Computed values

formula & system & functional & remark & adsorption energy prior to reaction (negative values indicate binding) [eV] & reaction energy from separated reactants to separated products [eV] & reaction energy ΔE from non-interacting reactants to adsorbed products, desorption not included [eV] & energy cost of releasing the product molecule from the surface into the gas phase [eV] \\
\hline
β-Si$_{3}$N$_{4}$(0001) with respective NH$_{2}$ and NH surface densities of 6.0 and 6.0 nm⁻² & reaction N-H* + GeMe4 → N-GeMe3* + CH4 (first ligand exchange), slab area 1.50 nm² per cell & HSE06-D3(BJ)//r2SCAN+rVV10 with a ωB97M-V cluster correction & not checked against measurements & -0.48 & -0.70 & -0.85 & 0.15 \\